First-principles data

non-crystalline In-Ga oxide of metal composition In:Ga = 2:1, In atom (bonded to 6 O at 2.08 to 2.51 Å), non-defective cell, melt-quench realization 1 by r²SCAN (remark: such values missed their lab check, which had only other elements; a learned potential made the glass; the sign means little, as η is near 1) => ¹¹⁵In C_Q -202 MHz, quadrupolar asymmetry parameter η_Q 1
beta-N4Si3, As substitutional on N, N site with 3 Si ligands, mean bond length 1.74 Å, net spin moment 1 μB when the charge is +1 and 0 μB when it is 0, metastable geometry at charge +1 by HSE (remark: one charge is never the lowest (negative U)) => total mass-weighted distortion ΔQ (+1/0) 2.82 amu^½ Å, maximum atomic displacement between charge states +1 and 0 0.43 Å